Calculated properties

SnMgO2 in P4mm; PBE+D3(BJ); calculated band-gap energy: 1.5 eV
α-sodium disulfide in P-62m, biaxially strained by +1% in the (0001) plane; HSE06@PBE; calculated band-gap energy: 1.9 eV
β-Mg2P2O7 in C2/m; PBEsol; calculated band-gap energy: 5.4 eV
Ge7Si5 in Cm, -2.4% biaxial strain in the (001) plane; GFN1-xTB (tight binding); calculated band-gap energy: 0.0 eV